Computed values

crystal	symmetry	system	functional	remark	energy relative to the I-42d order [meV/atom]
Al2PSb	Ama2, no. 40	-	WC	doubtful: it includes the strain energy of another functional's geometry	26.36
LiAlO2	I-42d, no. 122	ordered I-4 structure	vdW-DF-C09	-	0.000
GaAlBi2	Cm, no. 8	-	MACE-MPA-0 (machine-learned potential)	-	0.098
CuAsN2	Fdd2, no. 43	ordered I-4 structure	PET-MAD-S 1.6 (machine-learned potential)	-	0.000
Mg2STe	P1, no. 1	-	MS0	-	20.94
ZnSnAs2	Amm2, no. 38	-	r²SCAN	-	48.47
MgZnSe2	Aem2	-	AM05	doubtful: it includes the strain energy of another functional's geometry	0.072
Ga2GeTe	Fdd2, no. 43	ordered I-4 structure	PBEsol	-	0.001
BeSiSb2	Amm2, no. 38	-	TM	-	53.05
ZnGeP2	Pmn2_1, no. 31	-	SevenNet-l3i5 (machine-learned potential)	-	41.04
Ga2SiSe	Cm	-	HSEsol	doubtful: it includes the strain energy of another functional's geometry	57.31
CuAlS2	Cm	-	HSE06	doubtful: it includes the strain energy of another functional's geometry	129.9
Hf2RuPdP2	Cm, no. 8	-	r²SCAN	-	10.25
AgAlS2	Ama2, no. 40	-	PET-OMat-S (machine-learned potential)	-	100.2
CdGeP2	Cm	-	r2SCAN-L	doubtful: it includes the strain energy of another functional's geometry	156.9
InAlBi2	Cm	-	PBEsol	-	11.16